Computed values

Crystal, Symmetry, System, experiment, Functional, Remark, Result
3R-MoTe2, -, "freestanding sheet, 1 layer", -, DFT-r2SCAN, doubtful: it includes the strain energy of another functional's geometry, energy of formation -0.31 eV per atom
(010) monoclinic Si2GeN4 surface, P21/m, 5.9 Å film, -, DFT (LDA), -, surface energy 2.75 J/m²
hexagonal WMoSe4, P-6m2, "neutral selenium antisite on the tungsten site, 24-atom cell, from the pure elements", -, DFT (LDA), doubtful: it includes the strain energy of another functional's geometry, defect formation energy 4.60 eV
hexagonal Ag2O, P-3m1, "substitutional mercury impurity at the silver site, 1 in 18", -, DFT-PBEsol, -, substitution energy -0.49 eV
trigonal Nb2W2S5Se3, P3m1, -, -, PBE+D3(BJ), -, lattice constant a 3.269 Å; lattice constant c 24.56 Å
monoclinic In2GaAlP4, Cm, -, "Al0.25Ga0.25In0.5P (alloy, F-43m): band gap 2.25 eV (disordered alloy, at direct-indirect crossover composition)", DFT-r2SCAN, -, calculated band gap 1.72 eV
trigonal Na2PdC2, P-3m1, "substitutional gallium impurity at the carbon site, under -2% of biaxial strain in the (0001) plane (on the ordered crystal's own axes), 1 in 12", -, DFT-PBE, -, net spin moment of the cell 1 μB; largest spin moment on one atom 0.471 μB
rhombohedral MgInAlO4, R3m, -, -, DFT-PBEsol, -, energy of formation -2.50 eV per atom
rutile VO2, P42/mnm, "(100) surface, 4.5 Å film", -, PET-OMat-S (machine-learned potential), -, surface energy 1.00 J/m²
In2GaS4, P3m1, "sheet, 1 layer", -, PBE+D3(BJ), -, density of states within about 0.2 eV of the Fermi level 0.415 states/eV per atom
cubic AuMn, Pm-3m, "neutral manganese-site vacancy, 32-atom cell", -, DFT-PBEsol, -, mean outward shift of the defect site's first shell of neighbours -0.109 Å; largest shift of a host atom 0.109 Å
Mg2TiGeO6, R3, "neutral Cu interstitial, 40-atom cell", -, DFT (LDA), doubtful, net spin moment of the cell 0.394 μB; largest spin moment on one atom 0.090 μB
Sn3SeS5, -, freestanding sheet, -, PBE+D3(BJ), doubtful, ionization potential 6.38 eV
orthorhombic MnCoNi2, Pmmm, -, -, DFT-PBE, doubtful, energy of formation -0.01 eV per atom
(010) orthorhombic K2NaAlAs2 surface, Ibam, 22.7 Å film, -, HSE06@PBE, -, electron affinity 1.06 eV
monoclinic Cd3AlGaSnO8, Cm, -, -, DFT-PBE, -, energy of formation -1.61 eV per atom